Simulation summary

When a Ge atom (in GeH2; bonded to 2 H, and to 2 O of the surface) of the adsorbed product of the step O-H* + O-GeH3* → (O)2GeH2* + H2 (earlier: Ge2H6 binds at O-H and loses GeH3 as GeH4; GeH3 = germyl) on a-SiO2 functionalized with OH at 4.1 groups/nm² (adsorbate coverage of 0.69 per nm²) is calculated with HSE06 ΔSCF on r²SCAN+rVV10 geometries (remark: its lab check passed, but had no case like this; one small patch, and a learned potential made the glass; the surface is metastable, as it has a lower form; a 3p hole stands in for the 3d one; the product may have lower forms), the E_B(Ge 3d5/2) (adsorbate-free surface E_vac = 0, calibrated to one experimental line) is 37.90 eV.

We ran HSE06 ΔSCF on r²SCAN+rVV10 geometries on a surface Ge atom (bonded to 3 Ge, and to N of the adsorbate; 0.3 Å below the adsorbate-free surface's top heavy atom) beside reacted Ta(NMe2)5 (split into C8H24N4Ta (on Ge) and C2H6N (on Ge)) on bare Ge(100), with buckled dimers (p(2×2)) (coverage 0.78 per nm²) (remark: its lab check passed, but had no case like this; a 3p hole stands in for the 3d one; other products may be lower) and found that its E_B(Ge 3d5/2) (adsorbate-free surface E_vac = 0, calibrated to one experimental line) is 33.81 eV and its Ge 3d5/2 core-level shift with respect to the substrate line is -0.02 eV.